First-principles data

TiN(100) (clean surface), C atom (in C4F5; bonded to 2 C, and to Ti of the surface) of reacted hexafluorobutadiene (split into C4F5 (on Ti) and F (on Ti)), coverage 0.86 × 10¹⁴ cm⁻² by r2SCAN ΔSCF on r2SCAN+rVV10 geometries (remark: not checked against measurements; other products may be lower) → core-level C 1s binding-energy shift (relative to C bonded to 2 C and F in gaseous C4F6, after adding the adsorbate-free surface's work function) -7.27 eV, initial-state part of the C 1s shift (relative to C bonded to 2 C and F in gaseous C4F6, after adding the adsorbate-free surface's work function) -4.59 eV, final-state (screening) part of the C 1s shift (relative to C bonded to 2 C and F in gaseous C4F6, after adding the adsorbate-free surface's work function) -2.68 eV
(101)-oriented α-cristobalite SiO2 with a single-silanol surface concentration of 4.9 × 10¹⁴ cm⁻², C atom (in a molecule with no bond to the surface; bonded to 2 H, C and Si) of intact adsorbed (3-aminopropyl)triethoxysilane, coverage 0.61 × 10¹⁴ cm⁻² by PBEsol ΔSCF on r2SCAN+rVV10 geometries (remark: not checked against measurements) → core-level C 1s binding-energy shift (relative to C bonded to 2 H, C and Si in gaseous APTES) 0.31 eV
amorphous Al2O3 with a surface OH density of 7.2 nm⁻², C atom (bonded to 3 H and C) of intact adsorbed EtOH, coverage 0.90 × 10¹⁴ cm⁻² by HSE06 ΔSCF on r2SCAN+rVV10 geometries (remark: not checked against measurements; one small patch, and a learned potential made the glass; the surface is metastable, as it has a lower form) → core-level C 1s binding-energy shift (relative to C bonded to 3 H and C in gaseous EtOH) -0.04 eV
O-precovered Ru(0001) (0.25 ML, hcp sites, 2×2), C atom (bonded to H, 2 C and Ru; one of 7 alike) of intact adsorbed Ru(EtCp)2, coverage 0.99 × 10¹⁴ cm⁻² by PBEsol ΔSCF on r2SCAN+rVV10 geometries (remark: not checked against measurements; the hole is probably overscreened in this small cell) → core-level C 1s binding-energy shift (relative to C bonded to H, 2 C and Ru in gaseous Ru(EtCp)2, 1.43, 1.43 and 2.18 Å from its heavy neighbours, after adding the adsorbate-free surface's work function) 0.04 eV
Mo(110), with half a layer of O in threefold hollows (2×1), C atom (bonded to 3 H and C; C-C 1.52 Å; one of 2 alike) of intact adsorbed GaEt3, coverage 0.89 per nm² by RPBE ΔSCF on r2SCAN+rVV10 geometries (remark: not checked against measurements; at best metastable, as a reacted form is lower) → core-level C 1s binding-energy shift (relative to C bonded to 3 H and C in gaseous GaEt3, after adding the adsorbate-free surface's work function) -1.54 eV
bare NiAl(110), C atom (in C2H3O; bonded to O and C, and to Ni of the surface) of reacted acetic acid (split into C2H3O (on Al and Ni) and OH (on Al and Ni)), coverage 1.08 per nm² by PBEsol ΔSCF on r2SCAN+rVV10 geometries (remark: not checked against measurements; other products may be lower) → core-level C 1s binding-energy shift (relative to C bonded to 2 O and C in gaseous AcOH, after adding the adsorbate-free surface's work function) -4.99 eV
bare Rh(111), C atom (in C2H5; bonded to 2 H and C, and to Rh of the surface) of the adsorbed product of the step ZnEt2 → ZnEt* + Et*, coverage 1.01 per nm² by PBEsol ΔSCF on r2SCAN+rVV10 geometries (remark: not checked against measurements; the product may have lower forms) → core-level C 1s binding-energy shift (relative to C bonded to 3 H and C in gaseous ZnEt2, after adding the adsorbate-free surface's work function) -2.07 eV
AlN(10-10) (clean surface), C atom (bonded to 3 H and N; C-N 1.45 Å; one of 2 alike) of intact adsorbed SiH(NMe2)3, coverage 1.08 × 10¹⁴ cm⁻² by HSE06 ΔSCF on r2SCAN+rVV10 geometries (remark: not checked against measurements; at best metastable, as a reacted form is lower) → core-level C 1s binding-energy shift (relative to C bonded to 3 H and N in gaseous SiH(NMe2)3) 1.33 eV
bare a-InGaZnO4, C atom (in C6H15O3Si; bonded to 2 H, O and C; one of 3 alike) of reacted Si(OEt)4 (split into C6H15O3Si (on O and Zn) and C2H5O (on Zn)), coverage 0.86 × 10¹⁴ cm⁻² by r2SCAN ΔSCF on r2SCAN+rVV10 geometries (remark: not checked against measurements; one small patch, and a learned potential made the glass; other products may be lower) → core-level C 1s binding-energy shift (relative to C bonded to 2 H, O and C in gaseous Si(OEt)4) 0.54 eV, initial-state part of the C 1s shift (relative to C bonded to 2 H, O and C in gaseous Si(OEt)4) 1.43 eV, final-state (screening) part of the C 1s shift (relative to C bonded to 2 H, O and C in gaseous Si(OEt)4) -0.89 eV
hydroxylated monoclinic HfO2(-111), with 2.3 terminal OH and 2.3 bridging OH per nm², C atom (in C8H8O2Ru; bonded to 2 H and 2 C; one of 2 alike) of the adsorbed product of the step Ru(chd)(CO)3 → Ru(chd)(CO)2* + CO (chd = 1,3-cyclohexadiene), coverage 0.76 per nm² by r2SCAN ΔSCF on r2SCAN+rVV10 geometries (remark: not checked against measurements; the product may have lower forms) → core-level C 1s binding-energy shift (relative to C bonded to 2 H and 2 C in gaseous Ru(chd)(CO)3) -0.87 eV, initial-state part of the C 1s shift (relative to C bonded to 2 H and 2 C in gaseous Ru(chd)(CO)3) -0.04 eV, final-state (screening) part of the C 1s shift (relative to C bonded to 2 H and 2 C in gaseous Ru(chd)(CO)3) -0.83 eV
hydroxylated anatase TiO2(001) surface (4.7 terminal OH/nm²), C atom (in C9H21O3Ti; bonded to 3 H and C; one of 6 alike) of the adsorbed product of the step O-H* + Ti(OiPr)4 → O-Ti(OiPr)3* + iPrOH, coverage 0.78 × 10¹⁴ cm⁻² by HSE06 ΔSCF on r2SCAN+rVV10 geometries (remark: not checked against measurements; the real surface's full reconstruction is left out; the product may have lower forms) → core-level C 1s binding-energy shift (relative to C bonded to 3 H and C in gaseous Ti(OiPr)4) -0.47 eV
clean Ir(111) surface, C atom (in C14H17Ru; bonded to H, 2 C and Ru; one of 4 alike) of reacted Ru(EtCp)2 (split into C14H17Ru (on Ir) and H (on Ir)), coverage 0.98 × 10¹⁴ cm⁻² by r2SCAN ΔSCF on r2SCAN+rVV10 geometries (remark: not checked against measurements; other products may be lower; a charge-transfer final state, so the main line may lie higher) → core-level C 1s binding-energy shift (relative to C bonded to H, 2 C and Ru in gaseous Ru(EtCp)2, 1.43, 1.43 and 2.18 Å from its heavy neighbours, after adding the adsorbate-free surface's work function) 0.23 eV, final-state (screening) part of the C 1s shift (relative to C bonded to H, 2 C and Ru in gaseous Ru(EtCp)2, 1.43, 1.43 and 2.18 Å from its heavy neighbours, after adding the adsorbate-free surface's work function) -2.03 eV